DFT results

K2Dy4Cu4Se9 in C2/m was studied in r2SCAN, where its incompressibility equals 51 GPa.

Ag2AuGa2 in C2/c was studied in r2SCAN, where its perceptual lightness L* equals 88, its CIELAB red-green coordinate a* equals -1, its CIELAB b* (+ yellow, − blue) equals -1 and its chroma in the CIE L*a*b* colour space equals 1.